DFT results

r2SCAN with a full core hole run on amorphous InGaZnO4 (cooled at 3 K/ps), O atom (neighbours Ga at 1.86 Å (which has 3 O), Zn at 1.93 Å (4 O), In at 2.15 Å (5 O); 2.1 Å from the defect) at an O vacancy (charge 0; the missing O was bonded to 3 Ga; nearest metals Ga at 1.7 Å, Ga at 1.9 Å, Ga at 2.4 Å, Ga at 2.8 Å and Zn at 3.3 Å), 1 eV broadening, energy scale calibrated to ZnO's measured peak (remark: such values missed their lab check; a learned potential made the glass) finished: O K-edge XANES onset energy at σ = 0.25 Mb = 531.45 eV, centre of gravity of the oxygen K-edge X-ray absorption spectrum over 528–548 eV = 538.51 eV, X-ray absorption peak energy Ep (O K edge, 1st of 3 peaks) = 533.4 eV, O K-edge NEXAFS peak energy (2nd peak out of 3) = 536.2 eV, O K-edge XANES peak position (peak 3 of 3) = 545.2 eV
r2SCAN+rVV10 run on amorphous SiO2 with 2.1 OSiMe3 and 2.1 OH per nm², surface Si atom (bonded to O and 2 C, and to O of the adsorbate; 1.6 Å below the adsorbate-free surface's top heavy atom) beside reacted RuO4 (turned into CH3O4Ru (with CH3 from the slab, on Si)), coverage 0.69 × 10¹⁴ cm⁻² (remark: one small patch, and a learned potential made the glass; the surface is metastable, as it has a lower form; other products may be lower) finished: Si–O bond length = 1.64 Å, smallest bond length d(Si–C) = 1.84 Å, longest Si–C bond = 1.85 Å, substrate–adsorbate bond distance d(Si–O) = 1.67 Å